## β-arsenic tritelluride (R-3m)
r2SCAN+rVV10 results
net magnetic moment: 0.0 μB per atom

## Sc3SbTe3 (I4_132), Si interstitial defect (Si_i)
r2SCAN+rVV10 results
remark: with one Sc atom pushed out of its site
volume that one added Si atom takes up: 2.6 Å³